Q: What does DFT (r2SCAN) give for a single interstitial Ag atom in a-Ga$_{2}$O$_{3}$ (electron chemical potential at midgap) (remark: not checked against measurements; a learned potential made the glass)?
A: The stable charge state q is 1 e.

Q: What does HSE06 on r²SCAN geometries give for C interstitial at the C-core 90° basal Shockley partial dislocation in carborundum in P6$_{3}$mc (4H polytype, Burgers vector 1/3⟨1-100⟩, line along ⟨11-20⟩, glide plane (0001), core structure: glide set, with the single-period reconstruction, one defect per 12.3 Å of line) (remark: not checked against measurements)?
A: The most stable charge state at the dislocation core with the Fermi level at mid-gap is 0.00 e, the most stable charge state in the bulk with the Fermi level at mid-gap is 0.00 e, the (+2/+1) transition level above the bulk valence band maximum for the defect at the dislocation core is 0.85 eV, the (+1/0) transition level above the bulk valence band maximum for the defect at the dislocation core is 0.86 eV, the (0/-1) transition level above the bulk valence band maximum for the defect at the dislocation core is 2.25 eV and the bulk defect level (+2/+1) above E$_{v}$ is 0.99 eV.

Task: estimate the PBEsol on r²SCAN geometries result for an extra Mg atom in amorphous SiOCN with 11% H (Fermi level at mid-gap) (remark: not checked against measurements; the glass is a bond-switching model; no lower charge was tried).
Answer: stable charge state q 0.00 e

Q: What does HSE06 on r²SCAN geometries give for arsenic on the gallium site at the undissociated screw dislocation in gallium monophosphide in F-43m (Burgers vector 1/2⟨110⟩, line along ⟨110⟩, core structure: glide set, reconstructed with a double period, one defect per 15.4 Å of line) (remark: not checked against measurements)?
A: The most stable charge state at the dislocation core with the Fermi level at mid-gap is 0.00 e, the most stable charge state in the bulk with the Fermi level at mid-gap is 1 e, the (+2/0) transition level above the bulk valence band maximum for the defect at the dislocation core is 0.96 eV, the (0/-2) transition level above the bulk valence band maximum for the defect at the dislocation core is 1.38 eV, the bulk defect level (+2/+1) above E$_{v}$ is 0.80 eV and the bulk defect level (+1/0) above E$_{v}$ is 1.19 eV.

Q: What does HSE06 on r²SCAN geometries give for Ta on Si's site at the Frank partial of interstitial type in Si in Fd-3m (Burgers vector 1/3⟨111⟩, line along ⟨110⟩, fault plane (111), core structure: 5/7 ring, with every atom fourfold, one defect per 15.4 Å of line) (remark: not checked against measurements)?
A: The most stable charge state at the dislocation core with the Fermi level at mid-gap is 0.00 e, the most stable charge state in the bulk with the Fermi level at mid-gap is 0.00 e, the (+1/0) transition level above the bulk valence band maximum for the defect at the dislocation core is 0.29 eV, the bulk defect level (+1/0) above E$_{v}$ is 0.36 eV and the bulk defect level (0/-1) above E$_{v}$ is 0.81 eV.

Q: What does HSE06 on r²SCAN geometries give for an extra Ir atom in amorphous SiOCN with 11% H (Fermi level at mid-gap) (remark: not checked against measurements; the glass is a bond-switching model)?
A: The stable charge state q is 0.00 e.

Task: estimate the r²SCAN+rVV10 on r²SCAN geometries result for an additional iridium atom in an a-C:H matrix with 36 atomic percent hydrogen (electron chemical potential at midgap) (remark: not checked against measurements; the glass is a bond-switching model; charge or spin leaves the guest in some cells).
Answer: stable charge state q 0.00 e

Q: What does r²SCAN+rVV10 on r²SCAN geometries give for a single interstitial Rh atom in a-Si$_{4}$O$_{5}$N$_{2}$ (electron chemical potential at midgap) (remark: not checked against measurements; a learned potential made the glass; no lower charge was tried)?
A: The stable charge state q is 0.00 e.